Simulation summary

At the MACE-MPA-0 (machine-learned potential) level, Sn3Ge2Si in P3m1 (+0.75% biaxial strain in the (0001) plane) shows a mean atomic volume of 28.9 A^3/atom.